1. Y<sub>2</sub>WN<sub>4</sub> (Pnma, #62), temperature: 300: HSE06 c-axis κ<sub>l</sub> at T = 300 K obtained by solving the BTE at the HSE06 level 9.56 W m-1 K-1
2. LiAg3 (I4/mmm): r2SCAN compression modulus 76 GPa